Simulation summary

Crystal; Case; Functional; Remark; Result
C diffusion in fcc Ir along the Σ3 (111) symmetric tilt grain boundary with tilt axis [1-10]; -; RPBE; the same calculation in r2SCAN missed its lab check; "activation enthalpy of diffusion in the [1-10] direction, including any defect formation enthalpy 1.19 eV; activation enthalpy of diffusion in the [11-2] direction, including any defect formation enthalpy 1.19 eV; activation energy in the easiest direction minus the bulk value -0.30 eV; Qgb,min − Q_bulk + E_seg -0.29 eV"
Si diffusion along the coincidence interface of Rh(111) with β-Si3N4(0001); matched at 25:3 surface cells, rotated by 30°, Si3N4 strained by 2% and 2%; r²SCAN; "this method missed its lab check; an idealized interface"; "activation enthalpy of diffusion in the [-101] direction, including any defect formation enthalpy 2.76 eV; activation enthalpy of diffusion in the [1-21] direction, including any defect formation enthalpy 2.76 eV; activation energy in the easiest direction minus the bulk value -0.09 eV; Qgb,min − Q_bulk + E_seg -0.96 eV"
lattice diffusion of Nb in Mo; -; r²SCAN; this method missed its lab check; Ea (diffusion, incl. any defect formation) 4.44 eV
Nb self-diffusion along the Σ3 (112)[1-10] symmetric tilt grain boundary in bcc Nb; -; r²SCAN; this method missed its lab check; "activation enthalpy of diffusion in the [1-10] direction, including any defect formation enthalpy 3.14 eV; activation enthalpy of diffusion in the [11-1] direction, including any defect formation enthalpy 2.93 eV"
Pd diffusion along the coincidence interface of Rh(111) with Ti-terminated TiN(111); matched at 16:13 surface cells, rotated by 13.9°, TiN strained by -0.4% and -0.4%; r²SCAN; "this method missed its lab check; an idealized interface; metastable, as the host can rebuild around the defect"; "activation enthalpy of diffusion in the [-101] direction, including any defect formation enthalpy 3.14 eV; activation enthalpy of diffusion in the [1-21] direction, including any defect formation enthalpy 3.14 eV; activation energy in the easiest direction minus the bulk value -0.42 eV; Qgb,min − Q_bulk + E_seg -0.59 eV"
W diffusion along the [1-100] symmetric tilt boundary with a (11-23) boundary plane in hcp Ru; -; RPBE; the same calculation in r2SCAN missed its lab check; "activation enthalpy of diffusion in the [1-100] direction, including any defect formation enthalpy 2.56 eV; activation enthalpy of diffusion in the [11-2-2] direction, including any defect formation enthalpy 2.79 eV"
intergranular diffusion of H along the Σ5 (210)[001] symmetrical tilt boundary in fcc Ag; -; r²SCAN; this method missed its lab check; "activation enthalpy of diffusion in the [001] direction, including any defect formation enthalpy 0.15 eV; activation enthalpy of diffusion in the [1-20] direction, including any defect formation enthalpy 0.17 eV; activation energy in the easiest direction minus the bulk value -0.02 eV; Qgb,min − Q_bulk + E_seg -0.20 eV"
N diffusion along the coincidence interface of Ir(111) with N-terminated WC-type TaN(0001); matched at 16:13 surface cells, rotated by 13.9°, TaN strained by 2.7% and 2.7%; RPBE; "the same calculation in r2SCAN missed its lab check; an idealized interface; some host atoms leave their sites in the lowest form"; "activation enthalpy of diffusion in the [-101] direction, including any defect formation enthalpy 1.02 eV; activation enthalpy of diffusion in the [1-21] direction, including any defect formation enthalpy 1.02 eV; activation energy in the easiest direction minus the bulk value -0.99 eV; Qgb,min − Q_bulk + E_seg -2.48 eV"
Br diffusion along the Σ11 (113)[1-10] symmetric tilt grain boundary in fcc Rh; -; GGA-PBEsol; the same calculation in r2SCAN missed its lab check; "activation enthalpy of diffusion in the [1-10] direction, including any defect formation enthalpy 2.46 eV; activation enthalpy of diffusion in the [33-2] direction, including any defect formation enthalpy 3.26 eV; activation energy in the easiest direction minus the bulk value -0.86 eV; Qgb,min − Q_bulk + E_seg -1.58 eV"
O diffusion in bulk Cu; -; r2SCAN+rVV10; the same calculation in r2SCAN missed its lab check; Ea (diffusion, incl. any defect formation) 0.63 eV
Sn diffusion along the coincidence interface of Cu(111) with O-terminated α-quartz SiO2(0001); matched at 4:1 surface cells, rotated by 0°, SiO2 strained by 2.8% and 2.8%; r²SCAN; "this method missed its lab check; an idealized interface"; "activation enthalpy of diffusion in the [-101] direction, including any defect formation enthalpy 1.51 eV; activation enthalpy of diffusion in the [1-21] direction, including any defect formation enthalpy 1.51 eV; activation energy in the easiest direction minus the bulk value -0.17 eV; Qgb,min − Q_bulk + E_seg -0.87 eV"
migration of indium in the plane of the coincidence interface between Ir(111) and the Ti-terminated (111) face of TiN; matched at 16:13 surface cells, rotated by 13.9°, TiN strained by 0.8% and 0.8%; r²SCAN; "this method missed its lab check; an idealized interface; metastable, as the host can rebuild around the defect"; "activation enthalpy of diffusion in the [-101] direction, including any defect formation enthalpy 3.57 eV; activation enthalpy of diffusion in the [1-21] direction, including any defect formation enthalpy 3.57 eV; activation energy in the easiest direction minus the bulk value -0.37 eV; Qgb,min − Q_bulk + E_seg -0.78 eV"